lithium bismuthide (Li3Bi) (space group P63/mmc), (0001) slab, 4.3 Å film; DFT (PBE); mean nearest-neighbour distance 2.676 Å; geometric slab thickness excluding atomic radii 2.581 Å; closest atom–atom distance 2.581 Å
NiPtGeSi (space group Pmn21), (100) slab, 7.0 Å film; DFT (PBEsol); mean nearest-neighbour distance 2.326 Å; geometric slab thickness excluding atomic radii 5.595 Å; closest atom–atom distance 2.217 Å
lanthanum oxyiodide (LaOI) (space group P4/nmm), free-standing 2D crystal, 2 layers; PBE+D3(BJ); mean nearest-neighbour distance 2.753 Å; height difference Δz between the highest and lowest atoms 15.26 Å; mean interlayer spacing ⟨d⟩ 9.074 Å
HfZr3O8 (hafnium zirconium oxide) (space group Immm), (001) slab, 3.5 Å film; DFT (PBE); mean nearest-neighbour distance 2.060 Å; geometric slab thickness excluding atomic radii 2.568 Å; closest atom–atom distance 2.048 Å
ZrSe2 (space group P21/c), (100) surface, 6.4 Å film; DFT (PBEsol); mean nearest-neighbour distance 2.612 Å; geometric slab thickness excluding atomic radii 3.648 Å; closest atom–atom distance 2.608 Å
HfZrS4 (hafnium zirconium sulfide) (space group C2/m), free-standing 2D crystal, 3 layers; r2SCAN+D3(BJ); mean nearest-neighbour distance 2.545 Å; height difference Δz between the highest and lowest atoms 14.63 Å; mean interlayer spacing ⟨d⟩ 5.875 Å
stannic oxide (SnO2) (space group P42/nmc), (100) slab, 14.4 Å film; DFT (PBE); mean nearest-neighbour distance 2.074 Å; geometric slab thickness excluding atomic radii 13.01 Å; closest atom–atom distance 2.048 Å
Ti2PtPdSi2 (space group Pmn21), (100) surface, 7.6 Å film; r2SCAN meta-GGA; mean nearest-neighbour distance 2.453 Å; geometric slab thickness excluding atomic radii 6.020 Å; closest atom–atom distance 2.338 Å
PbSiAsSb (space group R3m), sheet, 2 layers; rev-vdW-DF2; mean nearest-neighbour distance 2.533 Å; height difference Δz between the highest and lowest atoms 14.11 Å; mean interlayer spacing ⟨d⟩ 9.164 Å
TaGeSi (space group P3212), (0001) slab, 4.4 Å film; DFT (PBEsol); mean nearest-neighbour distance 2.547 Å; geometric slab thickness excluding atomic radii 2.790 Å; closest atom–atom distance 2.493 Å
Ga2In3P3As2 (space group Imm2), (010) slab, 4.0 Å film; DFT-LDA; mean nearest-neighbour distance 2.393 Å; geometric slab thickness excluding atomic radii 3.277 Å; closest atom–atom distance 2.265 Å
gamma′-Co3Ta, (111) slab, 4.2 Å film; DFT (PBE); mean nearest-neighbour distance 2.450 Å; geometric slab thickness excluding atomic radii 1.969 Å; closest atom–atom distance 2.450 Å
alpha-ZrSi (space group Pnma), (001) surface, 10.6 Å film; r2SCAN meta-GGA; mean nearest-neighbour distance 2.574 Å; geometric slab thickness excluding atomic radii 9.489 Å; closest atom–atom distance 2.409 Å
GaAlInN3 (space group P3m1), (11-20) surface, 6.1 Å film; DFT (PBEsol); mean nearest-neighbour distance 1.976 Å; geometric slab thickness excluding atomic radii 4.982 Å; closest atom–atom distance 1.900 Å
tetragonal rutile vanadium dioxide, (001) slab, 5.7 Å film; DFT (PBE); mean nearest-neighbour distance 1.776 Å; geometric slab thickness excluding atomic radii 4.489 Å; closest atom–atom distance 1.744 Å
Li2AgPd intermetallic (space group Fm-3m), (110) slab, 8.4 Å film; DFT-LDA; mean nearest-neighbour distance 2.561 Å; geometric slab thickness excluding atomic radii 7.089 Å; closest atom–atom distance 2.515 Å
2H-silver cobalt oxide (space group P63/mmc), (11-20) slab, 4.3 Å film; DFT (PBE); mean nearest-neighbour distance 1.905 Å; geometric slab thickness excluding atomic radii 2.854 Å; closest atom–atom distance 1.822 Å
NiPdGe2 (nickel palladium germanide) (space group Pmn21), (100) slab, 5.3 Å film; DFT (PBE); mean nearest-neighbour distance 2.386 Å; geometric slab thickness excluding atomic radii 3.562 Å; closest atom–atom distance 2.332 Å
WGe (tungsten germanide) (space group P213), (001) slab, 5.0 Å film; DFT (PBE); mean nearest-neighbour distance 2.534 Å; geometric slab thickness excluding atomic radii 3.297 Å; closest atom–atom distance 2.482 Å
AlVC2 (space group P63mc), (10-10) surface, 5.7 Å film; DFT (PBEsol); mean nearest-neighbour distance 1.949 Å; geometric slab thickness excluding atomic radii 4.732 Å; closest atom–atom distance 1.891 Å
PtCoGeSi (space group P21), (100) slab, 14.4 Å film; DFT (PBE); mean nearest-neighbour distance 2.378 Å; geometric slab thickness excluding atomic radii 12.88 Å; closest atom–atom distance 2.311 Å
Pd6Ge2Si (space group P-62m), (10-10) slab, 11.6 Å film; DFT (PBE); mean nearest-neighbour distance 2.499 Å; geometric slab thickness excluding atomic radii 9.908 Å; closest atom–atom distance 2.421 Å
ScZn2 intermetallic (space group I41/amd), (001) slab, 11.8 Å film; DFT (PBE); mean nearest-neighbour distance 2.730 Å; geometric slab thickness excluding atomic radii 9.629 Å; closest atom–atom distance 2.650 Å
hexagonal zinc(II) selenide, (10-10) slab, 13.8 Å film; DFT (PBEsol); mean nearest-neighbour distance 2.404 Å; geometric slab thickness excluding atomic radii 11.90 Å; closest atom–atom distance 2.325 Å